DFT results

r2SCAN-D4/SMD//B3LYP-D4 gives the aqueous SiF₃-OSi(OH)₃ + OH⁻ reaction (Si–O cleavage, SiO₂ cluster model) (6 additional explicit water molecules, 1 M etchant, associative mechanism) (remark: this method missed its lab check; no saddle was found, so a constrained structure stands in for it; in ωB97M-V/SMD it lies below a neighboring minimum, so is no barrier from that side) a ΔG(TS6, Si–O cleavage) vs. separated reactants at 25 °C of -44.7 kJ/mol.